Computed values

- Co2ErSi2 (I4/mmm): PBEsol (remark: doubtful) density of states within about 0.4 eV of the Fermi level 1.372 states/eV per atom
- C7MoTa6 (C2/m): r2SCAN density of states within about 0.4 eV of the Fermi level 0.321 states/eV per atom
- AuSbTl (Pna2_1), In_{Tl} center (site 2 of 2), substitution level 1/8: HSE06 density of states within about 0.4 eV of the Fermi level 0.226 states/eV per atom
- HfZr2MoN4 (P3m1), neutral Zr-on-Hf antisite, 32-atom cell: HSE06 density of states within about 0.4 eV of the Fermi level 0.397 states/eV per atom
- AsGeLa2Ni2 (P-6m2): r²SCAN+SOC density of states within about 0.4 eV of the Fermi level 0.657 states/eV per atom
- CrFeRh14 (P4/mmm), Cu_{Rh} center (site 2 of 5), substitution level 1/28: PBEsol density of states within about 0.4 eV of the Fermi level 1.188 states/eV per atom, spin polarisation near the Fermi level 8.21 %, net spin moment of the cell 6.468 μB, largest spin moment on one atom 2.718 μB
- NiCu6 (P-1): vdW-DF3-opt1 density of states within about 0.4 eV of the Fermi level 0.472 states/eV per atom
- HfMgNi4 (F-43m): HSEsol density of states within about 0.4 eV of the Fermi level 0.471 states/eV per atom
- CaIn6Sn (P4/mmm), Cd substituting for In (site 1 of 2), 1 in 24: r2SCAN (remark: doubtful) density of states within about 0.4 eV of the Fermi level 0.405 states/eV per atom
- CHf2Sn (R-3m), Zr_{Hf} center, substitution level 1/14: r²SCAN+D3(BJ)-ATM density of states within about 0.4 eV of the Fermi level 0.428 states/eV per atom
- N5Nb4 (I4/m): MS-B86bl density of states within about 0.4 eV of the Fermi level 0.233 states/eV per atom
- AlB2-type B2Nb, Re_{Nb} center, substitution level 1/8: PBEsol density of states within about 0.4 eV of the Fermi level 0.342 states/eV per atom
- NbO8Ti3 (Pmm2), Nb_{Ti}^{×} center (site 1 of 3), 24-atom supercell: r2SCAN density of states within about 0.4 eV of the Fermi level 0.528 states/eV per atom
- antiperovskite InNSc3, Be_{In} center, substitution level 1/8: WC density of states within about 0.4 eV of the Fermi level 0.456 states/eV per atom
- C3MoSiTa (P3m1), Ge_{C} center (next to 3 Mo and 1 Ta), substitution level 1/12: TM (remark: doubtful: the average over energy may be far from the value at the Fermi level itself, and can even change the other way) density of states within about 0.4 eV of the Fermi level 0.325 states/eV per atom
- Al7CdSr2 (P-4m2): r2SCAN density of states within about 0.4 eV of the Fermi level 0.215 states/eV per atom
- Nb5OSe (Cmmm): MVS density of states within about 0.4 eV of the Fermi level 0.646 states/eV per atom
- Ge3Mo12Pt (Pmmm), Vac_{Ge}^{×} center (site 2 of 2), 32-atom supercell: r2SCAN density of states within about 0.4 eV of the Fermi level 0.552 states/eV per atom
- Bi5Se8 (F-43m): r²SCAN+D4+SOC density of states within about 0.4 eV of the Fermi level 0.343 states/eV per atom
- Al2C2Ti3V (P-3m1), B_{C} center (site 2 of 3), dopant: B, 25%: r2SCAN density of states within about 0.4 eV of the Fermi level 0.431 states/eV per atom
- Fe9MnPt2 (P4/mmm), Co_{Fe} center (site 3 of 4), substitution level 1/36: PBEsol (remark: doubtful) density of states within about 0.4 eV of the Fermi level 1.250 states/eV per atom, spin polarisation near the Fermi level -11.37 %, net spin moment of the cell 61.41 μB, largest spin moment on one atom 2.580 μB
- beta-CoGa, Fe_{Ga} center, substitution level 1/16: BEEF-vdW density of states within about 0.4 eV of the Fermi level 0.566 states/eV per atom, spin polarisation near the Fermi level 12.29 %, net spin moment of the cell 7.492 μB, largest spin moment on one atom 2.832 μB
- CaMg2LaAg4 (R-3m), neutral La vacancy, 32-atom cell: LDA density of states within about 0.4 eV of the Fermi level 0.527 states/eV per atom
- Al5HfIr (P4/mmm), Ta_{Hf} center, substitution level 1/4: HISS density of states within about 0.4 eV of the Fermi level 0.273 states/eV per atom
- Cu2O5Sr3 (Immm), F_{O} center (site 2 of 3), substitution level 1/25: LDA density of states within about 0.4 eV of the Fermi level 0.201 states/eV per atom
- AsGaIn4Sb4 (R3m), As_{i}^{×} center, 30-atom supercell: LDA (remark: doubtful: a missing or small moment may come from starting with too little spin, or none) density of states within about 0.4 eV of the Fermi level 0.149 states/eV per atom
- Ni4Sb4Sr3 (I-42m), Ni_{Sb}^{×} center, 33-atom supercell: PBEsol density of states within about 0.4 eV of the Fermi level 0.805 states/eV per atom
- TiV5W2 (I4/mmm): GAM density of states within about 0.4 eV of the Fermi level 1.420 states/eV per atom
- Al2Pd2Ti3 (R-3m), Pd_{Ti}^{×} center (next to 6 Al, 4 Pd and 4 Ti), 28-atom supercell: r2SCAN density of states within about 0.4 eV of the Fermi level 0.555 states/eV per atom, spin polarisation near the Fermi level 17.40 %, net spin moment of the cell 12.17 μB, largest spin moment on one atom 1.213 μB
- Ir2LaTi2 (I4/mmm), Vac_{Ti}^{×} center, 25-atom supercell: r2SCAN density of states within about 0.4 eV of the Fermi level 0.873 states/eV per atom
- CuPdPtSn (I-4m2): PBEsol density of states within about 0.4 eV of the Fermi level 0.373 states/eV per atom
- Hf3Zr3CN3 (Cm): rev-vdW-DF2 density of states within about 0.4 eV of the Fermi level 0.536 states/eV per atom